First-principles data

orthorhombic Hf₂ZnAl in Amm2 was studied in MACE-MPA-0 (machine-learned potential), where its B0 equals 113 GPa.
Within rVV10, monoclinic TaSn₂S₂Se₄ in Cm is found to have a formation energy from the elements of -0.54 eV atom⁻¹.
tetragonal Fe₄Co₃Ni in I4/mmm was studied in EAM (force field), where its average volume per atom equals 11.4 Å³/atom.
Within r2SCAN+D3(BJ), triclinic C₁₄H₁₀P₄ in P1̄ is found to have a formation energy from the elements of 0.07 eV atom⁻¹.